DFT results

r2SCAN run on Rb2ZrO3 [Cmcm] finished: mean Bader basin volume (Rb) = 25.7 Å³, mean Bader basin volume (Zr) = 11.6 Å³, mean Bader basin volume (O) = 18.1 Å³
r2SCAN run on YCu4Sn [F-43m] finished: mean Bader basin volume (Y) = 14.5 Å³, mean Bader basin volume (Cu) = 14.3 Å³, mean Bader basin volume (Sn) = 22.6 Å³
r2SCAN run on Pd6GaSb2 [P-62m] finished: mean Bader basin volume (Pd) = 16.9 Å³, mean Bader basin volume (Ga) = 11.3 Å³, mean Bader basin volume (Sb) = 17.8 Å³
r2SCAN+rVV10 run on C14H6K2O18Tb2 [P-1] finished: mean Bader basin volume (K) = 20.7 Å³, mean Bader basin volume (Tb) = 13.2 Å³, mean Bader basin volume (H) = 3.3 Å³, mean Bader basin volume (C) = 6.6 Å³, mean Bader basin volume (O) = 16.1 Å³
r2SCAN run on InP3O9 [Cc] finished: mean Bader basin volume (In) = 11.3 Å³, mean Bader basin volume (P) = 2.8 Å³, mean Bader basin volume (O) = 16.7 Å³
r2SCAN run on Sr2GeO4 [Pna21] finished: mean Bader basin volume (Sr) = 16.8 Å³, mean Bader basin volume (Ge) = 7.8 Å³, mean Bader basin volume (O) = 15.7 Å³
r2SCAN+rVV10 run on C15H11CrNO3 [P-1] finished: mean Bader basin volume (N) = 15.5 Å³, mean Bader basin volume (H) = 6.2 Å³, mean Bader basin volume (Cr) = 9.0 Å³, mean Bader basin volume (C) = 10.2 Å³, mean Bader basin volume (O) = 19.6 Å³
r2SCAN+rVV10 run on Cs2GeTe4 [Pnma] finished: mean Bader basin volume (Cs) = 39.0 Å³, mean Bader basin volume (Ge) = 20.2 Å³, mean Bader basin volume (Te) = 44.7 Å³
r2SCAN+rVV10 run on Tl3CrS3 [P21/m] finished: mean Bader basin volume (Tl) = 28.9 Å³, mean Bader basin volume (Cr) = 10.1 Å³, mean Bader basin volume (S) = 23.5 Å³
r2SCAN run on Ag3Zn2Al6 [R-3m] finished: mean Bader basin volume (Ag) = 19.5 Å³, mean Bader basin volume (Zn) = 17.4 Å³, mean Bader basin volume (Al) = 13.8 Å³
r2SCAN run on Y2Mo3O12 [P-421m] finished: mean Bader basin volume (Y) = 12.8 Å³, mean Bader basin volume (Mo) = 11.4 Å³, mean Bader basin volume (O) = 17.6 Å³
r2SCAN+rVV10 run on Rb8Bi2Se [Immm] finished: mean Bader basin volume (Rb) = 33.6 Å³, mean Bader basin volume (Bi) = 76.3 Å³, mean Bader basin volume (Se) = 58.8 Å³
r2SCAN+rVV10 run on Ag5BiTe6 [C2/m] finished: mean Bader basin volume (Ag) = 19.8 Å³, mean Bader basin volume (Bi) = 25.4 Å³, mean Bader basin volume (Te) = 30.7 Å³
r2SCAN run on HfTiZn2 [P4/mmm] finished: mean Bader basin volume (Hf) = 16.6 Å³, mean Bader basin volume (Ti) = 12.1 Å³, mean Bader basin volume (Zn) = 18.5 Å³
r2SCAN run on CaY5Ag6 [Cmmm] finished: mean Bader basin volume (Ca) = 14.6 Å³, mean Bader basin volume (Y) = 17.3 Å³, mean Bader basin volume (Ag) = 31.0 Å³
r2SCAN run on Rh2HfGa [Fm-3m] finished: mean Bader basin volume (Rh) = 18.2 Å³, mean Bader basin volume (Hf) = 12.1 Å³, mean Bader basin volume (Ga) = 12.9 Å³